Calculated properties

Sb4Se3TeS2 (Cm) was studied in PBEsol+D3, where its ΔE_mix vs. P-1 Sb4Se3Te3 and P-1 Sb4Se3S3 equals -15.41 meV per atom.